YRh (space group Cmcm)
functional: r2SCAN
product of resistivity and electron mean free path along the least favourable axis: 81.0 ×10⁻¹⁶ Ω m²

V<sub>5</sub>WMo<sub>2</sub> (space group Pbam, orthorhombic)
functional: r2SCAN
real part of the dielectric constant at a wavelength of 633 nm: -4.3
optical dielectric constant (imaginary part, 633 nm): 32

Mg4Zn3 (space group I4/mmm)
functional: r2SCAN
volume-normalised absorption cross-section of a small spherical particle in water over 400–700 nm: 4.9 μm²/μm³
volume-normalised absorption cross-section of a small spherical particle in water over 700–1350 nm: 1.5 μm²/μm³

Rb<sub>2</sub>ZrAt<sub>6</sub> (space group Fm-3m, cubic)
functional: r2SCAN+rVV10 shifted to the HSE06 gap
absorption coefficient at 589 nm from direct transitions: 0.079 per μm
ideal solar cell efficiency for a 0.5 μm thick absorber with direct absorption only: 17.5 %

Li<sub>2</sub>CaThCl<sub>8</sub> (space group P-1, triclinic)
functional: r2SCAN+rVV10
Ca quadrupolar coupling magnitude: 2.69 MHz
highest-frequency Ca NQR line: 0.545 MHz
electric field gradient V<sub>zz</sub> at Th: 25.2 ×10²¹ V/m²
quadrupole asymmetry parameter for thorium: 0.17
Th quadrupolar coupling magnitude: 1892 MHz
highest-frequency Th NQR line: 564 MHz

NbV<sub>4</sub>Ir<sub>5</sub> (space group P4/mmm, tetragonal)
functional: r2SCAN
remark: metallic, and in good metals electrons carry most of the heat
ratio of bulk to shear moduli (K/G): 2.08
longitudinal speed of sound: 5.53 km s⁻¹
S-wave velocity V<sub>S</sub>: 2.99 km s⁻¹
Debye sound velocity v<sub>D</sub>: 3.34 km s⁻¹
θ<sub>D</sub>: 411 K
lower limit of lattice thermal conductivity: 1.1 W/m-K

F6 K2 Rb1 Y1 (space group P2_1/c, #14)
functional: HSE06
calculated smallest direct band-gap energy E<sub>g</sub>,dir: 8.58 eV
calculated E<sub>g</sub> (with SOC): 8.47 eV

Na<sub>2</sub>CaZrSe<sub>4</sub> (space group P2/m, monoclinic)
functional: HSE06
calculated smallest direct band-gap energy E<sub>g</sub>,dir: 1.41 eV
calculated E<sub>g</sub> (with SOC): 1.34 eV